Computed values

Q: What does LDA give for the VO₂ (100) surface (I4/m) (d_slab = 10.0 Å) (remark: doubtful: it includes the strain energy of another functional's geometry)?
A: The surface energy γ is 0.7 J/m^2.

Task: estimate the r2SCAN result for a Sn-on-In substitution in Hf₂Nb₂In (I4/mmm) (1-in-5 replacement).
Answer: substitution energy -0.2 eV